DFT results

Y6RhZn (No. 12) was studied in LDA, where its density of states within about 0.4 eV of the Fermi energy equals 1.293 states/eV per atom.